Simulation summary

Q: What does DFT (r2SCAN) give for F incorporated on the O sublattice next to Ti incorporated on the Hf sublattice in monoclinic HfO₂ (space group P2₁/c, no. 14)?
A: The relative energy of the most stable configuration found at 3.57 Å separation (q = +1, closest pair set to zero) is 0.08 eV, the relative energy of the most stable configuration found at 3.73 Å separation (q = +1, closest pair set to zero) is 0.14 eV, the relative energy of the most stable configuration found at 3.92 Å separation (q = +1, closest pair set to zero) is 0.15 eV, the relative energy of the most stable configuration found at 4.28 Å separation (q = +1, closest pair set to zero) is 0.08 eV, the relative energy of the most stable configuration found at 4.52 Å separation (q = +1, closest pair set to zero) is 0.10 eV and the relative energy of the most stable configuration found at 4.77 Å separation (q = +1, closest pair set to zero) is 0.13 eV.

Task: estimate the DFT (r2SCAN) result for Ge incorporated on the Zr sublattice next to Sc incorporated on the Zr sublattice in m-ZrO₂.
Answer: relative energy of the most stable configuration found at 4.56 Å separation (q = -1, closest pair set to zero) 0.08 eV

Task: estimate the DFT (r2SCAN) result for Mg incorporated on the Zn sublattice next to a vacancy on the Zn sublattice in zincite (ZnO).
Answer: relative energy of the most stable configuration found at 4.56 Å separation (q = -2, closest pair set to zero) -0.02 eV

Q: What does DFT (r2SCAN) give for Sc incorporated on the Mg sublattice next to Sc incorporated on the Mg sublattice in rock-salt MgO?
A: The relative energy of the most stable configuration found at 4.21 Å separation (q = +2, closest pair set to zero) is -0.10 eV.

Q: What does DFT (r2SCAN) give for Al on Si's site next to vanadium (V, which isn't a vacancy) on Si's site in 4H-SiC (space group P63mc)?
A: The relative energy of the most stable configuration found at 4.36 Å separation (q = 0, closest pair set to zero) is 0.25 eV.

Q: What does DFT (r2SCAN) give for C incorporated on the N sublattice next to Si incorporated on the Ga sublattice in wurtzite GaN?
A: The relative energy of the most stable configuration found at 3.23 Å separation (q = 0, closest pair set to zero) is 0.40 eV, the relative energy of the most stable configuration found at 3.73 Å separation (q = 0, closest pair set to zero) is 0.38 eV, the relative energy of the most stable configuration found at 3.74 Å separation (q = 0, closest pair set to zero) is 0.36 eV and the relative energy of the most stable configuration found at 4.54 Å separation (q = 0, closest pair set to zero) is 0.36 eV.

Task: estimate the DFT (r2SCAN) result for N incorporated on the O sublattice next to a Zn antisite on the Ga site in monoclinic ZnGaInO₄ (space group P2/m, no. 10) (alloy in an ordered configuration).
Answer: relative energy of the most stable configuration found at 3.94 Å separation (q = -2, closest pair set to zero) -0.16 eV, relative energy of the most stable configuration found at 4.09 Å separation (q = -2, closest pair set to zero) -0.21 eV and relative energy of the most stable configuration found at 5.03 Å separation (q = -2, closest pair set to zero) -0.40 eV

Q: What does DFT (r2SCAN) give for Ga incorporated on the Al sublattice next to Mg incorporated on the Al sublattice in wurtzite AlN (space group P6₃mc, no. 186)?
A: The relative energy of the most stable configuration found at 4.37 Å separation (q = -1, closest pair set to zero) is -0.04 eV.

Q: What does DFT (r2SCAN) give for Hf incorporated on the Al sublattice next to Si incorporated on the Al sublattice in alpha-Al₂O₃ (space group R3̄c, no. 167)?
A: The relative energy of the most stable configuration found at 3.85 Å separation (q = +2, closest pair set to zero) is 0.01 eV.

Task: estimate the DFT (r2SCAN) result for Si incorporated on the B sublattice next to Si incorporated on the B sublattice in c-BAs.
Answer: relative energy of the most stable configuration found at 4.78 Å separation (q = +2, closest pair set to zero) -0.14 eV

Task: estimate the DFT (r2SCAN) result for As on Ga's site next to Ga on As's site in zinc-blende GaAs (space group F-43m).
Answer: relative energy of the most stable configuration found at 4.7 Å separation (q = 0, closest pair set to zero) 1.52 eV

Task: estimate the DFT (r2SCAN) result for S incorporated on the As sublattice next to Sn incorporated on the In sublattice in CuAu-I ordered GaInAs₂ (alloy in an ordered configuration).
Answer: relative energy of the most stable configuration found at 4.8 Å separation (q = +2, closest pair set to zero) -0.35 eV and relative energy of the most stable configuration found at 4.91 Å separation (q = +2, closest pair set to zero) -0.36 eV